Calculated properties

crystal, symmetry, system, theory, result
Sr2CuAl, "R3m, #160", -, PBEsol, DOS near EF (about ±0.2 eV) 0.935 states/eV per atom; avg. Fermi velocity vF 3.045 10⁵ m/s; G_Hill 7.04 GPa; isotropic Young's modulus in the Voigt–Reuss–Hill (VRH) scheme 18.96 GPa; single-crystal elastic constant C11 39.80 GPa; single-crystal elastic constant C12 21.56 GPa
VB2, R-3m, -, vdW-DF-cx, DOS near EF (about ±0.2 eV) 0.198 states/eV per atom
NbSe, "P-6m2, #187", on the lattice of NbS, OFR2, DOS near EF (about ±0.2 eV) 0.541 states/eV per atom; avg. Fermi velocity vF 5.814 10⁵ m/s
Cu3Sn, "P6_3/mmc, #194", +1% biaxial strain in the (0001) plane, r²SCAN, DOS near EF (about ±0.2 eV) 0.280 states/eV per atom; E_strain 1.477 meV/atom; mean in-plane normal stress in the tension-positive convention 1.707 GPa